Q: What does DFT-r2SCAN give for Zn2BeSe3 (Cc, no. 9)?
A: The bulk elastic modulus is 69 GPa.

Q: What does DFT-r2SCAN give for orthorhombic Fe3B (Pnma, no. 62)?
A: The bulk elastic modulus is 210 GPa.

Q: What does DFT-r2SCAN give for Lu3TaO7 (P-1, no. 2)?
A: The bulk elastic modulus is 178 GPa.

Q: What does DFT-PBEsol give for Zr5Ge3O16 (P-4, no. 81)?
A: The bulk elastic modulus is 218 GPa.